Calculated properties

compound  space group  system  functional  remark  result  expt.
Na3LiNb4O12  #146  -  PBE  -  electron band mass 2.32 mₑ  -
BaSi2  P6/mmm  -  PBE  -  density of states N(E) averaged over approximately E_F ± 0.2 eV 0.578 states/eV per atom  -
tin(IV) oxide (SnO2)  #154  (0001) surface, slab thickness = 8.3 Å  PBE  -  conduction band minimum below the vacuum level 5.63 eV  SnO2 (P42/mnm): electron affinity = 4.8 eV
RuO2  Pa-3  neutral N interstitial, 24-atom cell, O-rich  MACE-MPA-0 (machine-learned potential)  -  formation energy E_f 4.04 eV  -
Cd3CoS4  #38  neutral S vacancy (VS) (next to 2 Cd and 2 Co), 32-atom simulation cell  PBE  -  mean radial displacement of the defect's first coordination shell (positive outward) 0.500 Å; largest atomic shift in the host crystal 0.507 Å  -
low cristobalite (silicon(IV) oxide)  -  B-for-Si substitution (BSi), sublattice concentration 1/8  PBE  -  total spin magnetic moment of the cell 1 Bohr magnetons; maximum spin magnetic moment on a single atom 0.161 Bohr magnetons  -
niobium(IV) selenide (NbSe2)  #194  -  optB88-vdW  -  E_f -0.89 eV/atom  -
rhombohedral Ca3SiO5  R3m  -  HSE06  -  calculated maximum gap around the Fermi energy 4.826 eV; calculated HOMO-LUMO energy gap ΔE_HL 4.826 eV  -
Na3AgS2  Ibam  neutral S vacancy, 24-atom cell  PBE  -  calculated maximum gap around the Fermi energy 1.200 eV; calculated HOMO-LUMO energy gap ΔE_HL 1.200 eV  -
cadmium metastannate (CdSnO3)  -  (0001)-oriented film, roughly 15 angstroms thick, using the ordered phase's crystallographic axes, outermost cadmium atoms replaced by zinc  WC  -  conduction band minimum below the vacuum level 5.54 eV  -
Cu3Au-type TiZn3 (111) surface  -  slab thickness = 6.7 Å  revPBE  -  density of states N(E) averaged over approximately E_F ± 0.2 eV 1.039 states/eV per atom  -
MoSn2S6  #148  -  rev-vdW-DF2  -  cell parameter a 6.396 Å; c-axis length 16.47 Å; ρ 4.489 g/cm^3; average nearest-neighbor distance ⟨d_NN⟩ 2.466 Å; average interlayer spacing 5.490 Å  -
gold (Au)  -  (111) surface, slab thickness = 9.3 Å  PET-OMAD-S (machine-learned potential)  -  surface energy 0.96 J/m²  Au (Fm-3m): mean surface energy = 1.37 J/m² (in ultra high vacuum or helium)
CdHgSeTe (11-20) surface  #156  slab thickness = 6.8 Å  r2SCAN+rVV10  doubtful: it includes the strain energy of another functional's geometry  surface energy 0.29 J/m²  -
Rb3NbO8  I-42m  P substituting for O (site 1 of 2), 1 in 16  r2SCAN  -  total spin magnetic moment of the cell 1 Bohr magnetons; maximum spin magnetic moment on a single atom 0.320 Bohr magnetons  -
orthorhombic CoTe2  Pnnm  (010) surface, 6.3 Å film  PBE  -  WF 4.79 eV  -
burnt lime (CaO)  -  (001)-oriented film, thickness ≈ 14 Å  HSE06  -  calculated band-gap energy 3.97 eV  -
GaAlO3  #148  -  PBE  -  cell parameter a 4.936 Å; c-axis length 13.41 Å  -
Ga2NAs  #156  Se-for-As substitution (SeAs) (site 1 of 2), sublattice concentration 1/8  PBE  -  calculated HOMO-LUMO energy gap ΔE_HL 0.000 eV  -
CdZnO2  Pmn21  (100) surface, 5.1 Å film  PBEsol  -  ionization potential (IP) 5.81 eV  -
GaAlNP (11-20) surface  #156  slab thickness = 7.0 Å  optB86b-vdW  doubtful: it includes the strain energy of another functional's geometry  surface energy 0.57 J/m²  -
ordered Zr1.5Hf1.5N4  #44  neutral Hf interstitial (Hf_i), relative to the pure elements, supercell of 28 atoms  MACE-MPA-0+D3(BJ) (machine-learned potential)  -  formation energy E_f -0.95 eV  -
Li2Mg3As2S  P4/mmm  Si substituting for As, 1 in 8  SevenNet-0 (machine-learned potential)  -  substitutional energy 1.59 eV  -
Ga2AlPAs2 (010) surface  #44  slab thickness = 6.0 Å  PBEsol  doubtful: it includes the strain energy of another functional's geometry  surface energy 0.82 J/m²  -